## pyrite-type OsSe2
B3LYP results
theoretical Eg: 1.22 eV